DFT results

| compound | symmetry | case | theory | remark | result |
|---|---|---|---|---|---|
| Sc2Hf5ZrN2 | Amm2, orthorhombic | -2.25% biaxial strain in the (100) plane, other dimensions held | PET-OMat-S (machine-learned potential) | - | strain-induced change in total energy 17.15 meV atom⁻¹; mean in-plane stress (negative in compression) -6.936 GPa |
| MnFe2Ni3 | P2/m, monoclinic | -1.5% biaxial strain in the (001) plane | PBEsol | doubtful | strain-induced change in total energy 6.843 meV atom⁻¹ |
| Pt3S2Se4 | P3m1, trigonal | +1% biaxial strain in the (0001) plane | PBE+D3(BJ) | - | cell parameter a 3.746 angstrom; c lattice constant 14.05 angstrom; density 9.386 g cm⁻³; mean nearest-neighbor separation 2.485 angstrom; shortest Se–neighbor distance in the first coordination shell 2.509 angstrom; maximum distance from Se to its first-shell neighbors 2.520 angstrom |
| tetragonal calcium titanium oxide | I4/mcm, tetragonal | -2% uniaxial strain along [110] | GLLB-SC | doubtful | effective mass of electrons 0.99 m₀ |